Simulation summary

formula; system; method; remark; isotropic ¹³⁹La hyperfine coupling a [MHz]; axial ¹³⁹La hyperfine coupling b (A∥ = a + 2b) [MHz]
hexagonal lanthanum oxide; V_O-Sr_La pair, charge 0, spin 1/2, on the O site with 6 La at a mean 2.73 Å, about Cs symmetry, nucleus: La with 6 O at 2.30 to 2.76 Å, 3.93 Å from the atom with the most spin, mean of 2 alike; HSE06 hybrid DFT; the isotropic part lacks core polarization; 146; 22.2